Computed values

| crystal | symmetry | functional | result |
|---|---|---|---|
| PtNi | I4/mmm, No. 139 | r2SCAN | sizes of spin moments (with spin-orbit coupling, Ni) 0.92 μB; net spin moment (with spin-orbit coupling) 1.14 μB per formula unit |
| Sn2TaNbS4 | P-6m2 | r2SCAN | mean Bader basin volume (Sn) 27.4 Å³; mean Bader basin volume (Ta) 13.1 Å³; mean Bader basin volume (Nb) 13.1 Å³; mean Bader basin volume (S) 21.9 Å³ |